Simulation summary

DFT (r2SCAN) gives Ag2SbBS4 (Pmn2_1) an a of 8.464 Å, a unit cell dimension b of 6.431 Å and a unit-cell edge length c of 6.018 Å. DFT (r2SCAN) predicts that ScRbF2Cl2 (P4/mmm) has an a of 4.046 Å and a unit-cell edge length c of 8.515 Å. DFT (PBEsol) predicts that Al2CoFe4 (R-3m) has an a of 3.961 Å, a unit-cell edge length c of 17.30 Å, a D_calc of 7.123 g/cm^3, an average nearest-neighbor distance ⟨dNN⟩ of 2.391 Å and a minimum atomic pair distance r_min of 2.320 Å. DFT (r2SCAN) gives Ta substituting for Ge (7-fold site) in Pt3Ge2 (Cmcm) (1 in 12) an a of 3.512 Å, a unit cell dimension b of 12.21 Å, a unit-cell edge length c of 7.647 Å, an average bond length at the dopant site (7 nearest neighbors) of 2.599 Å and a relative change in volume per atom of 1.109 %. DFT (r2SCAN) gives selenium at the phosphorus position (Se(P)) (site 3 of 6) in Ga4In3P6As (Imm2) (1 in 12) an a of 4.031 Å, a unit cell dimension b of 4.062 Å, a unit-cell edge length c of 39.81 Å, an average bond length at the dopant site (4 nearest neighbors) of 2.554 Å and a relative change in volume per atom of 1.844 %. DFT (r2SCAN) gives In3Ga3As2Sb4 (Cm) an a of 14.45 Å, a unit cell dimension b of 4.377 Å and a unit-cell edge length c of 12.44 Å. DFT (r2SCAN) gives N substituting for O (4-fold site) in Zn2SiO4 (P-3m1) (6.25% N) an a of 5.950 Å, a unit-cell edge length c of 4.875 Å, an average nearest-neighbor distance at the doped site of 1.699 Å and a relative change in volume per atom of 0.025 %. DFT (r2SCAN) gives gallium at the vanadium position (Ga(V)) in tetragonal zircon VBiO4 (I4_1/amd) (1 in 6) an a of 7.224 Å, a unit-cell edge length c of 6.506 Å, an average bond length at the dopant site (4 nearest neighbors) of 1.857 Å and a relative change in volume per atom of -1.543 %. DFT (r2SCAN) predicts that tin at the indium position (Sn(In)) in In2La6NO (Fm-3m) (1 in 8) has an a of 10.21 Å, an average bond length at the dopant site (12 nearest neighbors) of 3.602 Å and a relative change in volume per atom of -0.208 %. DFT (r2SCAN) gives cadmium at the silver position (Cd(Ag)) in Ag2LaMg (P6_3/mmc) (1 in 16) an a of 4.874 Å, a unit-cell edge length c of 9.399 Å, an average bond length at the dopant site (11 nearest neighbors) of 3.153 Å and a relative change in volume per atom of 0.586 %. DFT (r2SCAN) predicts that NiSc2Mg (P4/mmm) has an a of 3.167 Å and a unit-cell edge length c of 7.866 Å. hybrid DFT (HSE06) gives selenium at the sulfur position (Se(S)) (3-fold site) in SnGe4S2Te3 (Cm) (1 in 6) (remark: doubtful: the cells may differ in a second way, such as a distortion that only some of them made, so their differences needn't come from the stated change) an a of 7.648 Å, a unit cell dimension b of 4.198 Å, a unit-cell edge length c of 16.78 Å and a relative change in volume per atom of 3.615 %. hybrid DFT (HSE06) predicts that Hg2Cd3S3Se2 (C2) has an a of 13.41 Å, a unit cell dimension b of 6.002 Å, a unit-cell edge length c of 9.486 Å, a D_calc of 6.099 g/cm^3, an average nearest-neighbor distance ⟨dNN⟩ of 2.574 Å and a conventional-cell β of 135.0 °. DFT (r2SCAN) gives D019 Co3W (P6_3/mmc) an a of 5.055 Å, a unit-cell edge length c of 4.113 Å, a D_calc of 13.16 g/cm^3, an average nearest-neighbor distance ⟨dNN⟩ of 2.482 Å and a mean interatomic distance between cobalt and its 12 nearest neighbouring atoms of 2.521 Å. In experiments on Co3W (P63/mmc), a = 5.13 Å (hP8). DFT (r2SCAN) predicts that Y substituting for Ca in CaLu2O4 (Cmcm) (1 in 4) has an a of 3.219 Å, a unit cell dimension b of 10.74 Å, a unit-cell edge length c of 10.70 Å, an average bond length at the dopant site (6 nearest neighbors) of 2.371 Å and a relative change in volume per atom of -0.886 %. DFT (r2SCAN) gives Ge substituting for C (site 3 of 3) in Y4C5 (Pbam) (1 in 20) an a of 6.525 Å, a unit cell dimension b of 12.39 Å, a unit-cell edge length c of 3.718 Å, an average nearest-neighbor distance at the doped site of 1.853 Å and a relative change in volume per atom of 3.752 %. DFT (r2SCAN) gives lithium at the copper position (Li(Cu)) in Al2CuCo (Fm-3m) (1 in 8) an a of 5.779 Å, an average bond length at the dopant site (8 nearest neighbors) of 2.492 Å and a relative change in volume per atom of 0.130 %. r2SCAN+D3(BJ) predicts that Zr substituting for Nb in NbI5 (P21/c) (12.5% Zr) has an a of 10.73 Å, a unit cell dimension b of 6.412 Å, a unit-cell edge length c of 14.16 Å, an average bond length at the dopant site (6 nearest neighbors) of 2.865 Å and a relative change in volume per atom of -0.874 %. rVV10 predicts that gallium at the germanium position (Ga(Ge)) (site 2 of 2) in GeNO2 (Pm) (1 in 8) has an a of 4.976 Å, a unit cell dimension b of 3.021 Å, a unit-cell edge length c of 8.093 Å, an average bond length at the dopant site (4 nearest neighbors) of 1.881 Å and a relative change in volume per atom of 0.571 %. DFT (r2SCAN) predicts that iron at the copper position (Fe(Cu)) (site 2 of 2) in Cu6Mg6Ca (C2/m) (1 in 12) has an a of 10.59 Å, a unit cell dimension b of 9.184 Å, a unit-cell edge length c of 5.159 Å, an average bond length at the dopant site (10 nearest neighbors) of 2.702 Å and a relative change in volume per atom of 0.539 %. DFT (r2SCAN) predicts that zinc at the magnesium position (Zn(Mg)) in SnCuMgS4 (Imma) (1 in 4) has an a of 7.218 Å, a unit cell dimension b of 7.416 Å, a unit-cell edge length c of 10.30 Å, an average bond length at the dopant site (6 nearest neighbors) of 2.510 Å and a relative change in volume per atom of -0.757 %. DFT (PBEsol) predicts that Fe8Zn (I4/mmm) has an a of 8.428 Å and a unit-cell edge length c of 2.823 Å. DFT (PBEsol) predicts that a film with its surfaces parallel to the (010) planes of Ni5Ti (about 10 Å thick) has an a of 3.522 Å, a unit cell dimension b of 3.548 Å, an average nearest-neighbor distance ⟨dNN⟩ of 2.446 Å and a height difference Δz between the highest and lowest atoms of 8.701 Å. DFT (r2SCAN) gives Bi2Pt7CaP2 (I4/mmm) an a of 3.985 Å and a unit-cell edge length c of 29.39 Å. DFT (PBEsol) predicts that silicon at the aluminum position (Si(Al)) in Al4Fe8U (C2/m) (1 in 8) (remark: doubtful) has an a of 9.581 Å, a unit cell dimension b of 8.351 Å, a unit-cell edge length c of 4.704 Å, an average bond length at the dopant site (14 nearest neighbors) of 2.693 Å and a relative change in volume per atom of -0.467 %. DFT (r2SCAN) gives indium at the tin position (In(Sn)) in SnCuRhMg (F-43m) (12.5% In) an a of 6.308 Å, an average bond length at the dopant site (8 nearest neighbors) of 2.753 Å and a relative change in volume per atom of 0.007 %. DFT (PBEsol) predicts that Ti substituting for Zr in Mg2ZrNi9 (R-3m) (1 in 4) has an a of 4.695 Å, a unit-cell edge length c of 23.37 Å, an average bond length at the dopant site (20 nearest neighbors) of 2.962 Å and a relative change in volume per atom of -0.571 %. DFT (r2SCAN) gives oxygen at the nitrogen position (O(N)) (site 3 of 7) in In2Sc3Y2N7 (R3m) (1 in 21) an a of 3.309 Å, a unit-cell edge length c of 55.89 Å, an average bond length at the dopant site (6 nearest neighbors) of 2.392 Å and a relative change in volume per atom of -0.216 %. DFT (r2SCAN) predicts that SnCa4Te5 (I4/mmm) has an a of 4.511 Å, a unit-cell edge length c of 32.07 Å, a D_calc of 4.668 g/cm^3, an average nearest-neighbor distance ⟨dNN⟩ of 3.189 Å and a mean interatomic distance between tin and its 6 nearest neighbouring atoms of 3.197 Å. DFT (r2SCAN) gives silver at the zinc position (Ag(Zn)) in Sn3ZnZr5 (P6_3/mcm) (1 in 4) an a of 8.689 Å, a unit-cell edge length c of 5.901 Å, an average bond length at the dopant site (8 nearest neighbors) of 2.859 Å and a relative change in volume per atom of 0.509 %. DFT (r2SCAN) gives gold at the platinum position (Au(Pt)) in CuPdPtFe (I-4m2) (1 in 8) an a of 3.946 Å, a unit-cell edge length c of 7.010 Å, an average bond length at the dopant site (12 nearest neighbors) of 2.711 Å and a relative change in volume per atom of 0.470 %. DFT (PBEsol) predicts that magnesium at the indium position (Mg(In)) in Ga2InSb3 (C2) (1 in 6) has an a of 7.840 Å, a unit cell dimension b of 9.395 Å, a unit-cell edge length c of 7.824 Å, an average bond length at the dopant site (10 nearest neighbors) of 3.242 Å and a relative change in volume per atom of -0.485 %.